DFT results

compound, space group, functional, remark, result
Pd₂ScHg intermetallic, Fm3̄m, DFT-PBEsol, doubtful, average Fermi velocity 6.001 10⁵ m/s
NaLiAg₂In₄S₈, C2, DFT-PBEsol, -, calculated VBM–CBM gap 1.10 eV
silver aluminum gallium selenide Ag₂AlGaSe₄, I4̄2m, DFT-PBE, -, atomic volume 25.5 A^3/atom
lead iron tantalum oxide Pb₂FeTaO₆, Pmm2, PET-OMat-S (machine-learned potential), not the ground state, atomic volume 13.4 A^3/atom